Computed values

## polar orthorhombic HfO2 [No. 29], complex formed by C replacing O and the O vacancy, energetically preferred configuration in each charge state
DFT-HSE06 results
remark: its two charges lie on unlike sites or axes; not checked against measurements
ε(-2/-4) − E_VBM at ΔV/V = -1.5% (hydrostatic): 5.658 eV
ε(-2/-4) − E_VBM at ΔV/V = +1.5% (hydrostatic): 5.552 eV
(-2/-4) charge transition level above the VBM at -2% biaxial strain in the (001) plane: 5.542 eV
(-2/-4) charge transition level above the VBM at +2% biaxial strain in the (001) plane: 5.600 eV
(-2/-4) charge transition level above the VBM at -1% strain under uniaxial stress along [100]: 5.553 eV
(-2/-4) charge transition level above the VBM at +1% strain under uniaxial stress along [100]: 5.646 eV

## CoSi2 [No. 225], unsupported Ø 1.63 nm nanowire with [110] axial orientation, made, wire stoichiometry Co21Si42, 63 atoms in the 1D unit cell
DFT-r2SCAN results
fraction of bulk bonds broken in the ideal cut (bond cutoff 2.76 Å): 14 %
fraction of undercoordinated atoms in the ideal bulk-cut structure: 48 %

## TiSi [No. 62], slip along [010] on the (101) plane, slip between neighbouring atomic layers 1.02 Å apart, cell setting with b < c < a
PBEsol on r²SCAN geometries results
remark: not checked against measurements
γ_usf with in-plane atomic positions held fixed and relaxation along the plane normal: 2989 mJ/m²

## bare rutile-phase TiO2(110) slab, reaction Ti* + 2 BF3(g) → [2 B in Ti's place, with 2 F adsorbed]* + TiF4(g) at a top Ti atom (originally bonded to 5 O), simulation cell with a 1.15 nm² cross-section parallel to the surface
ωB97M-V//r²SCAN+rVV10 results
remark: not checked against measurements; sensitive to the slab's thickness; the new atom lies far from the old one's site
reaction energy of the conversion: -1.29 eV

## 8-formula-unit SrTiO3 perovskite supercell with 2 Y substituted for Sr and 2 Al for Ti, space group P1, single quasi-random configuration, relaxed stress-free cell, referred to pseudocubic axes a ≤ b ≤ c
r²SCAN+rVV10 results
remark: this method missed its lab check; the cell is polar, so this may be a frozen ferroelectric's response; omits the quantum motion that keeps real SrTiO3 non-polar
a-axis soft-mode frequency: 115 cm-1
polar soft-mode frequency ωSM along b: 67 cm-1
frequency of the c-polarised soft phonon: 76 cm-1
soft-mode share of the a-axis lattice permittivity: 0.19
soft-mode share of the b-axis lattice permittivity: 0.20
relative contribution of the soft mode to the lattice dielectric constant along c: 0.14

## the gas-phase reaction AlH2Br → AlHBr + H
r²SCAN-D4//PBE0-D3(BJ) results
remark: not checked against measurements
reaction enthalpy at 298 K: 330.8 kJ/mol

## coincidence interface of Pnma NiSi(010) with Ta-terminated WC-type TaN(0001), 5:19 heterointerface supercell, azimuthal angle 7.4°, misfit strain of 3.5% and -3% accommodated in TaN
DFT-PBEsol results
remark: the same calculation in r2SCAN missed its lab check; an idealized interface; the partner is strained, as a thick film wouldn't be; a lower structure may exist
Wad: 4.72 J m⁻²
work of separation for cleavage at the interface, each surface retaining its interfacial atoms: 4.75 J m⁻²

## reaction Al(N(CH3)2)2* + TiCpCl3* → Al(N(CH3)2)2Cl* + TiCpCl2* on Al-terminated Al3Ti(110)
harmonic transition-state theory on optB88-vdW//rev-vdW-DF2 results
remark: the same calculation in rev-vdW-DF2 missed its lab check on barriers
200 °C forward rate constant per site at unit coverages, log10(k/s⁻¹): 11.0
300 °C forward rate constant per site at unit coverages, log10(k/s⁻¹): 11.1
400 °C forward rate constant per site at unit coverages, log10(k/s⁻¹): 11.1
log10 kb (s⁻¹ per site, unit coverages) at 300 °C: 3.2

## gas-phase reaction Zr(iPr)4 → Zr(iPr)3 + iPr
a collision-limit estimate on PBE0-D3(BJ) results
remark: not checked against measurements
log10 of an upper bound on the high-pressure rate constant in s⁻¹ at 200 °C: -9.0
log10 of an upper bound on the high-pressure rate constant in s⁻¹ at 300 °C: -4.0
log10 of an upper bound on the high-pressure rate constant in s⁻¹ at 400 °C: -0.4

## non-crystalline In–Ga–Zn oxide with [In]:[Ga]:[Zn] = 5:1:3, O atom (bonded to 3 In; 2.92 Å from the defect) at interstitial H (charge -1; as H on metal; nearest metals In at 1.8 Å, In at 2.3 Å, In at 2.4 Å, Zn at 2.7 Å and In at 3.4 Å)
DFT-r2SCAN results
remark: not checked against measurements; a learned potential made the glass; usually not the lowest form at this charge; includes a lasting rearrangement of the glass; without the cell's charged background, about 0.2 eV higher per unit of positive charge; with the core hole its sign may differ
initial-state O 1s core-level binding energy shift relative to the O average in the defect-free film: -0.33 eV
defect-induced initial-state shift in the O 1s binding energy of the same atom: 0.04 eV

## gas-phase reaction Si(OiPr)4 + NH3 → Si(NH2)(OiPr)3 + iPrOH
ωB97M-V//PBE0-D3(BJ) results
remark: not checked against measurements
reaction enthalpy at 298 K: 55.8 kJ/mol
free energy change ΔG for the reaction at 298 K, 1 bar: 40 kJ/mol
free energy change ΔG for the reaction at 500 K, 1 bar: 27 kJ/mol
free energy change ΔG for the reaction at 700 K, 1 bar: 13 kJ/mol

## the aqueous cleavage of the Si-C bond of SiF3-CH3 (a cluster model of a low-k organosilicate) by acid hydrolysis with H3O⁺, 6 further explicit waters, etchant at 1 mol/L, associative path
ωB97M-V/SMD//B3LYP-D4 results
remark: this method missed its lab check; probably too high, as the hydronium must stay beside the bond
Gibbs free energy of the reactant complex relative to the separated reactants at 25 °C: 29.6 kJ/mol
G_rel of the Si–O bond-forming, H-transfer transition state TS1 (25 °C, zero at separated reactants): 56.3 kJ/mol
Gibbs free energy of the intermediate (adduct) relative to the separated reactants at 25 °C: 52.7 kJ/mol
Gibbs energy of the Si–C cleavage/H-transfer transition state (TS2) at 25 °C measured from the reactants at infinite separation: 156.8 kJ/mol
ΔG(separated reactants → product complex) at 25 °C: -57.2 kJ/mol

## cubic diamond (C), substitutional Zn dopant, defect charge +1, spin magnetic moment 3 μB
DFT-HSE06 results
remark: its small supercell probably lowers the symmetry; from a small supercell, whose images affect the defect strongly
on-site spring constant k_min of zinc in the most compliant direction: 29.8 eV/Å²
intermediate principal value of the onsite force-constant tensor Φii of the zinc atom: 29.8 eV/Å²
on-site spring constant k_max of zinc in the direction of greatest stiffness: 30.0 eV/Å²

## amorphous Al2O3 surface with F at an areal density of 7.2 atoms/nm², C atom (bonded to 3 H and Ga; one of 2 alike) of intact adsorbed GaMe3, surface concentration Γ = 0.90 nm⁻²
r²SCAN ΔSCF on r²SCAN+rVV10 geometries results
remark: not checked against measurements; one small patch, and a learned potential made the glass; the surface is metastable, as it has a lower form; at best metastable, as a reacted form is lower; a bond of the surface opens
C 1s binding energy shift with respect to C bound to 3 H and one Ga in gaseous trimethylgallium: 0.37 eV
initial-state part of the C 1s shift (relative to C bonded to 3 H and Ga in gaseous GaMe3): 1.23 eV
final-state (screening) part of the C 1s shift (relative to C bonded to 3 H and Ga in gaseous GaMe3): -0.86 eV

## initially bare Al(100), after adsorbing 0.8 H per nm², 1.27 nm² cell
r²SCAN+rVV10 results
remark: from a provisional projection
mean ICOHP of the intact Al–Al back bonds before modification, for surface Al bonded to 1 H of the added atoms: -2.06 eV
average back-bond ICOHP to Al after surface modification (unbroken bonds, surface Al with 1 added H): -1.88 eV

## electron attachment to an isolated Al(SiH3)Cl molecule with dissociation into neutral AlCl and the SiH3⁻ anion
r²SCAN-D4//ωB97X-D3(BJ) results
remark: not checked against measurements
thermochemical onset at 0 K: -0.07 eV

## SiCl3CH3 adsorbed on Ir(111)
rev-vdW-DF2 results
C–H bond length in the adsorbate: 1.10 angstrom
C–Si bond length in the adsorbate: 1.84 angstrom
longest Si-Cl bond length in the adsorbate: 2.07 angstrom

## non-crystalline In–Ga–Zn oxide with [In]:[Ga]:[Zn] = 1:4:1, O atom (neighbours Ga at 1.86 Å (which has 4 O), Ga at 1.88 Å (4 O), Zn at 1.99 Å (3 O); 2.93 Å from the defect) at an O vacancy holding one H (charge +1; as H on metal; the missing O was bonded to 1 In and 2 Ga; nearest metals Zn at 2.0 Å, In at 2.3 Å, Ga at 2.7 Å, Ga at 3.1 Å and Ga at 3.4 Å)
HSE06 ΔSCF on r²SCAN geometries results
remark: not checked against measurements; a learned potential made the glass; includes a lasting rearrangement of the glass; without the cell's charged background, about 0.2 eV higher per unit of positive charge
core-electron binding energy shift ΔCEBE of O 1s from the O mean in the defect-free film: 0.34 eV

## hydrogen interstitial in low-density a-InGaZnO4 with a density of 5.53 g cm⁻³, model 7 (168 atoms/cell), Fermi level at EC, reservoir ½H2
DFT-HSE06 results
remark: a learned potential made the glass; not checked against measurements
defect formation energy at the lowest-energy site, q = +1: -0.98 eV
minimum formation energy across sites in the -1 charge state, excluding non-hydride configurations at -1: 0.09 eV

## clean Rh(111), C atom (bonded to H and 2 C, and to Rh of the surface) of intact adsorbed acetylacetone (enol), surface concentration Γ = 1.01 nm⁻²
RPBE ΔSCF on r²SCAN+rVV10 geometries results
remark: its lab check passed, but had no case like this
binding energy Eb of the carbon 1s level with respect to the Fermi energy after calibration to one experimental line: 284.21 eV

## the reaction CH3CH2OH* + Br* → CH3CH2O* + HBr* on Mo(110)
RPBE//rev-vdW-DF2 results
remark: not checked against measurements
ΔEr (each adsorbed species calculated separately): 1.08 eV

## non-crystalline In–Ga–Zn oxide with [In]:[Ga]:[Zn] = 1:1:2, O atom (bonded to 2 In and 2 Zn; 3.07 Å from the defect) at interstitial H (charge -1; as H on metal; nearest metals Zn at 1.7 Å, Zn at 1.7 Å, Zn at 2.7 Å, In at 2.9 Å and Zn at 3.0 Å)
DFT-r2SCAN results
remark: not checked against measurements; a learned potential made the glass; usually not the lowest form at this charge; without the cell's charged background, about 0.2 eV higher per unit of positive charge; with the core hole its sign may differ
initial-state O 1s core-level binding energy shift relative to the O average in the defect-free film: 0.06 eV
defect-induced initial-state shift in the O 1s binding energy of the same atom: 0.22 eV

## Hf(MeCp)2Me(OMe) adsorbed on bare RuO2(110), coverage 0.85 per nm², intact
r²SCAN+rVV10 results
remark: partly dissociated, with a bond stretched by over 18%; the slab's magnetism is unchecked; the slab's magnetism is probably much exaggerated; at best metastable, as a reacted form is lower in r2SCAN+rVV10; a bond of the surface opens
slab deformation energy: 2.63 eV
E_def(adsorbate): 2.35 eV
adsorbate-slab interaction energy, excluding deformation energies: -7.71 eV
ΔEc,nl on adsorption (nonlocal dispersion term): -1.17 eV

## gas-phase reaction Hf(MeCp)2(CH3)2 + cyclo[OSiH2OSiH2OSiH2] → Hf(OSiH2OSiH2OSiH2CH3)(MeCp)2(CH3), second reactant: a molecular model of a siloxane ring of three Si; surface modeled: silica
r²SCAN-D4//ωB97X-D3(BJ) results
remark: not checked against measurements
enthalpy of the singlet transition state relative to the separated reactants at 298 K: 76.6 kJ/mol

## gaseous Ir(OAc)2, name: bis(acetato)iridium
binary-encounter-Bethe (BEB) theory on Hartree-Fock orbitals with an ωB97M-V threshold results
remark: not checked against measurements; Hartree-Fock's electronic state may differ from DFT's
electron-impact ionisation rate coefficient for Maxwellian electrons at kT = 2 eV: 3.5e-16 m³/s
electron-impact ionisation rate coefficient for Maxwellian electrons at kT = 3 eV: 2.8e-15 m³/s
electron-impact ionisation rate coefficient for Maxwellian electrons at kT = 5 eV: 1.9e-14 m³/s
electron-impact ionisation rate coefficient for Maxwellian electrons at kT = 10 eV: 1.1e-13 m³/s

## geminal-silanol-terminated α-quartz SiO2(0001) (9.7 OH nm⁻²), etch step (*O)SiF3 + MeOH(g) → *OH + SiF3(OCH3)(g) (MeOH breaking the last Si-O back bond; once the site has reacted with 1 HF), computational cell spanning 1.44 nm² in the surface plane
rev-vdW-DF2//r²SCAN+rVV10 results
remark: r2SCAN+rVV10 missed its lab check on barriers
forward barrier from the adsorbed state: 1.18 eV
TS energy relative to isolated reactants: 0.59 eV
reverse barrier height measured from the adsorbed product state: 0.69 eV
overall reaction barrier, taken as the greatest climb from any state to a later one on the energy profile including desorption: 1.18 eV

## monoclinic ZrO2, Rh replacing Zr, total magnetic moment 1 μB for q = -4 and 0 μB for q = -5, metastable configuration at q = -4
DFT-r2SCAN results
remark: one charge is never the lowest (negative U); it has rearranged away from the named sites; a lower electronic state was found; one vibration describes it poorly; the carrier changes its orbital on the way; the host also self-traps holes; such barriers missed their lab check, and real ones can be far lower
Marcus barrier for valence-band hole capture by the -5 charge state: 1.15 eV

## CuAl2 [No. 140], pair of carbon and oxygen interstitials, structure: θ phase, supercell: 96 sites, pair distance: 4.82 Å, shared host neighbours: none, C coordination: 4 Al, O coordination: 4 Al
DFT-r2SCAN results
remark: not checked against measurements; may not be converged with the k-mesh
binding energy (positive for attraction): -0.016 eV

## a 3-layer stack of WSe2 in AbA BaB AbA stacking, sites lettered from the bottom, anions in capitals
DFT (LDA) results
remark: not checked against measurements
energy of the valence band top measured from the vacuum level above: -5.121 eV
vacuum-aligned CBM (top-side vacuum reference): -4.059 eV

## rock-salt TiC [No. 225], Fe replacing Ti
RPBE results
remark: not checked against measurements
principal value of the isotropic elastic dipole tensor, P (positive = expansive): -5.3 eV

## reaction SiCl2OC(CH3)(CHC(CH3)(O))* → acac* + SiCl2* on Ni/Si-terminated NiSi(010) (axes b < a < c), acac: acetylacetonate
harmonic transition-state theory on optB88-vdW//rev-vdW-DF2 results
remark: the same calculation in rev-vdW-DF2 missed its lab check on barriers; the barrier may be too low, as DFT didn't follow the whole path
log10 of the forward rate coefficient in s⁻¹ at 200 °C: 9.6
log10 of the forward rate coefficient in s⁻¹ at 300 °C: 10.1
log10 of the forward rate coefficient in s⁻¹ at 400 °C: 10.5
log10 kb (s⁻¹ per site, unit coverages) at 300 °C: 4.9

## acid-promoted hydrolysis of the Si–C linkage in Si(CH2SiH3)2F–CH2SiH3 (model compound for SiC or SiCO) with aqueous H3O⁺, 3 additional explicit water molecules, 1 M etchant, direct pathway without adduct formation
PBE0-D3(BJ)/SMD//B3LYP-D4 results
remark: this method missed its lab check; probably too high, as the hydronium must stay beside the bond
ΔG‡ at 25 °C (maximum rise in G from the reactants or any prior minimum): 167.5 kJ/mol
lg(k/s⁻¹) per bond from Eyring theory at 25 °C and c(etchant) = 1 mol/L: -16.6